First-principles data

zinc-blende GaAs, Ta_Ga center, charge +1, spin 1/2, about D2d symmetry, nucleus: As with 3 Ga at 2.48 to 2.50 Å and 1 Ta at 2.50 Å, 2.5 Å from the atom with the most spin, mean of 4 alike / hybrid DFT (HSE06) / quadrupole coupling constant e²qQ/h of ⁷⁵As: -73.6 MHz / quadrupolar asymmetry parameter η_Q: 0.14 / spin density integrated over the atom's Voronoi cell: 0.004 electrons / net s-electron spin within the atom's projector augmented-wave sphere: -0.002 electrons / integrated p spin density inside the atomic PAW sphere: -0.019 electrons / d contribution to the site's PAW-sphere spin magnetisation: 0.006 electrons